r2SCAN+U run on YCoO₃ (Pnma, No. 62), for T = 600 K finished: cubic forces at classical thermal displacements percent of harmonic = 20, four phonon percent of heat carrying phonons scattering = 8, tunnelling percent of conductivity = 11